Simulation summary

Task: estimate the SevenNet-l3i5 (machine-learned potential) result for Mg2CdZnSe4 in C2/m.
Answer: bulk elastic modulus 65 GPa